When an O atom (bonded to 1 In, 2 Ga and 1 Zn; 3.30 Å from the defect) at an O vacancy (charge +2; the missing O was bonded to 2 In and 2 Zn; nearest metals In at 2.4 Å, Zn at 2.4 Å, Zn at 2.5 Å, In at 2.7 Å and Ga at 3.4 Å) in low-density amorphous structure of InGaZnO$_4$ at 5.24 grams per cubic centimetre is calculated with r²SCAN (remark: such values missed their lab check; a learned potential made the glass), the quadrupole coupling C_Q of ¹⁷O is 3.00 MHz and the field-gradient asymmetry η is 0.28.
We ran HSE06 on r2SCAN geometries on an O atom (bonded to 1 Ga and 2 Zn; to 1 In, 1 Ga and 1 Zn without the defect; 2.73 Å from the defect) at an O vacancy (charge +2; the missing O was bonded to 2 In, 1 Ga and 1 Zn; nearest metals Zn at 2.0 Å, In at 2.2 Å, Ga at 2.3 Å, In at 2.6 Å and Zn at 3.1 Å) in a-InGaZnO (In:Ga:Zn = 4:2:3) (remark: such values missed their lab check; a learned potential made the glass) and found that its quadrupole coupling C_Q of ¹⁷O is 4.69 MHz.